DFT results

At the MEAM (force field) level, Mn4Fe8Co3Ni (I4mm) (remark: doubtful: it relaxed to a cell whose proportions differ from the given one's by over 8%) shows a bulk elastic modulus of 173 GPa.